First-principles data

hydroxylated m-HfO2(-111) (2.3 terminal OH nm⁻², 2.3 bridging OH nm⁻²), reaction O-H* + O-AlMe2* → (O)2AlMe* + CH4 (later ligand exchange; following O-H* + AlMe3 → O-AlMe2* + CH4; the grafted Al is bonded to one O and one OH of the surface), 1.31 nm² cell; HSE06-D3(BJ)//r2SCAN+rVV10 (remark: r2SCAN+rVV10 missed its lab check on barriers); activation energy 1.36 eV; transition-state energy relative to the adsorbed products 1.25 eV
Ge(100)-(2×1):H, one H per surface dimer atom, reaction Ge-H* + Ta(NMe2)5 → Ge-NMe2* + TaH(NMe2)4 (ligand's swap with surface hydrogen), 1.28 nm² cell; ωB97M-V//r2SCAN+rVV10 (remark: not checked against measurements; the saddle covers only part of the step); E_act, greatest rise from an energy minimum to a first-order saddle point 1.33 eV; E_TS − E(separated reactants) 0.33 eV; barrier of the reverse reaction, largest rise from a local minimum to a saddle point 0.73 eV; ΔE‡_overall, largest rise from any state to a subsequent one, desorption step included 1.43 eV
chlorinated α-Al2O3(0001) with 5.1 terminal Cl and 5.1 bridging OH per nm², reaction O-H* + Si2Cl6 → O-Si(SiCl3)Cl2* + HCl (first ligand exchange; SiCl3 = trichlorosilyl), 1.37 nm² cell; HSE06-D3(BJ)//r2SCAN+rVV10 (remark: r2SCAN+rVV10 missed its lab check on barriers); E_act from the largest minimum-to-saddle rise 2.94 eV; barrier height measured from the separated reactants 2.51 eV; back-reaction barrier, largest climb from a minimum to a saddle point 0.76 eV; effective activation barrier E_eff (maximum height of any state above any preceding state, desorption included) 2.94 eV
(0001) surface of β-Si3N4 terminated by NH2 (6.0 nm⁻²) and NH (6.0 nm⁻²), etch step (*N)2(*NH)Ge(NH2) + HCl(g) → (*N)2(*NH)GeCl + NH3(g) (HCl replacing NH2; Ge in place of the reacting Si atom), 1.50 nm² cell; RPBE//r2SCAN+rVV10 (remark: r2SCAN+rVV10 missed its lab check on barriers; a higher saddle may lie on the way; a proton is already shared or passed in the adsorbed state; the saddle covers only a later part of the step); energy barrier measured from the path's initial state 1.30 eV; ΔE_overall (maximum of later-state minus earlier-state energy, incl. desorption) 1.30 eV
hydroxyl-terminated β-Ga2O3(010), 5.8 terminal OH and 5.8 bridging OH per nm², reaction O-H* + Sn(iPr)(NMe2)3 → O-Sn(iPr)(NMe2)2* + HNMe2 (first ligand exchange), 1.37 nm² cell; r2SCAN+rVV10 (remark: this method missed its lab check on barriers; a lower path may exist); ΔE‡ (from the adsorbed state) 0.16 eV; E_TS − E(separated reactants) -1.30 eV; barrier for the back reaction of the adsorbed products 0.54 eV; ΔE‡_overall, largest rise from any state to a subsequent one, desorption step included 0.47 eV
α-cristobalite SiO2(101) with 4.9 single silanols per nm², reaction O-H* + Ta(OMe)5 → O-Ta(OMe)4* + MeOH (first ligand exchange), 1.63 nm² cell; HSE06-D3(BJ)//r2SCAN+rVV10 with a ωB97M-V cluster correction (remark: r2SCAN+rVV10 missed its lab check on barriers); intrinsic activation energy (adsorbed state to transition state) 0.08 eV; barrier height measured from the separated reactants -1.40 eV; transition-state energy relative to the adsorbed products 0.66 eV; effective activation barrier E_eff (maximum height of any state above any preceding state, desorption included) 1.04 eV
2×2 adatom structure of clean Si(111), reaction GeH3C4H9(g) → GeH2C4H9* + H* (dissociative adsorption; GeH2C4H9 goes to the Si adatom and H to the Si rest atom) at an adatom and the nearest rest atom (bare Si and bare Si), 1.54 nm² cell; rev-vdW-DF2//r2SCAN+rVV10 (remark: r2SCAN+rVV10 missed its lab check on barriers; a barrierless path may exist; a lower path may exist); ΔE‡ (from the adsorbed state) 0.72 eV; E_TS − E(separated reactants) 0.19 eV; E_a,rev 2.20 eV; effective energy barrier (largest climb from any state to any later state on the path) 0.72 eV
bare a-InGaZnO4, reaction ZnEt2 → ZnEt* + Et* (dissociative adsorption), 1.16 nm² cell; r2SCAN+rVV10 (remark: this method missed its lab check on barriers; no saddle was found; one patch of a glass that a learned potential made; the barrier from the intact adsorbed state is unknown); E_a from the initial state of the path 0.00 eV